First-principles data

We ran HSE06 on r2SCAN geometries on an H atom (of a hydroxyl; nearest O at 0.976 and 2.00 Å; its O has Zn at 2.08 Å (which has 4 O), In at 2.21 Å (6 O), In at 2.47 Å (6 O)) at an O vacancy holding two H (charge +2; as one H on metal and a hydroxyl; the missing O was bonded to 1 In, 1 Ga and 1 Zn; nearest metals Ga at 1.6 Å, Zn at 2.0 Å, Zn at 3.0 Å, In at 3.0 Å and In at 3.6 Å) in amorphous InGaZnO4 with a low mass density of 5.24 g cm⁻³ (remark: such values missed their lab check, which had only other elements; a learned potential made the glass) and found that its ²H C_Q is 0.269 MHz and its EFG asymmetry parameter η is 0.05.